Computed values

melt-quenched amorphous InGaZnO4 (quench rate 3 K/ps), O atom (bonded to 3 In and 1 Ga; 3.06 Å from the defect) at an O vacancy (charge +2; the missing O was bonded to 2 In and 1 Zn; nearest metals In at 2.2 Å, Zn at 2.5 Å, Ga at 2.9 Å, In at 3.4 Å and Zn at 3.5 Å) by LAK on r2SCAN geometries (remark: such values missed their lab check; a learned potential made the glass) => ¹⁷O NMR quadrupolar coupling parameter C_Q 2.04 MHz